Calculated properties

| formula | space group | case | method | remark | result | measured |
|---|---|---|---|---|---|---|
| cubic aluminum antimonide | - | neutral antimony on the aluminum site (Sb_Al), calculated in a cell of 54 atoms | r2SCAN | - | theoretical width of the largest electronic gap close to EF 0.300 eV; theoretical electronic gap between occupied and empty levels 0.264 eV | undoped AlSb (F-43m): band gap 1.63 eV (300 K, bulk) |
| Ge5 Si1 | Imm2 | (010) facet, H-terminated 18.2 Å slab | PBE | - | theoretical bandgap energy 0.48 eV | - |
| Al1 Cu1 | R-3m | - | r2SCAN | - | N(E) within ~0.4 eV of EF 0.306 states/eV per atom | - |
| Mo1 S6 W2 | - | neutral sulfur on the molybdenum site (S_Mo) in a sheet, calculated in a cell of 36 atoms | r2SCAN | - | distance between the outermost atomic planes 3.137 angstrom; average outward breathing displacement of the defect's nearest neighbours 0.063 angstrom; largest displacement of a host atom 0.102 angstrom | - |
| ε-tantalum nitride | P-62m | - | PBEsol | - | a-axis lattice constant 5.182 angstrom; c 2.899 angstrom; ρ 14.40 g/cm3; mean distance to the closest neighbouring atom 2.078 angstrom; avg. distance from Ta to its 3 NNs 2.116 angstrom | a = 5.191, c = 2.906 Å (ε, hexagonal), density 14.3 g/cm³ (ε, hexagonal) |
| O4 V1 W1 | Cmmm | - | LDA | without LO-TO splitting | maximum zone-center phonon frequency (no LO-TO splitting) 746 cm-1 | - |
| body-centered cubic molybdenum | - | - | PBE | - | N(E) within ~0.4 eV of EF 0.675 states/eV per atom | - |
| Au1 Pd1 | - | (11-20)-cut slab, approximately 8 Å thick, {110} in cubic notation, with nickel replacing the outermost palladium | PBEsol | - | N(E) within ~0.2 eV of EF 0.898 states/eV per atom; electron spin polarization in an energy window around EF -67.70 %; largest on-site spin moment 0.894 μ_B | - |